Calculations on M'-lutetium tantalate (-2.4% biaxial strain in the (100) plane) with DD-RSH-CAM yield a calculated band gap of 6.8 eV.

With r2SCAN, we obtain for Ba<sub>3</sub>PCl<sub>3</sub> (Pm-3m) a calculated band gap of 1.2 eV.

With HSE12, we obtain for TaPO5 (P4/nmm) a calculated band gap of 6.0 eV.

With HSEsol, we obtain for Co<sub>4</sub>PdPt<sub>3</sub> (I4/mmm) (remark: doubtful: it relaxed to a cell whose proportions differ from the given one's by over 8%) a calculated band gap of 0.0 eV.

With HSE06, we obtain for HfVTi2N4 (Pmmm) a calculated band gap of 0.0 eV.

Calculations on Ba2Cu2In (Immm) with PBEsol+SOC yield a calculated band gap of 0.0 eV.

Calculations on beryllium telluride (BeTe) (P4<sub>2</sub>/mnm) (-2% uniaxial strain along [110]) with PBEsol yield a calculated band gap of 1.7 eV. In experiments on unstrained BeTe (F-43m), the band gap is 2.8 eV (indirect).

With HSE06, we obtain for InGa<sub>2</sub>As<sub>3</sub> (C222) (on the lattice of InGa2P3) a calculated band gap of 1.6 eV.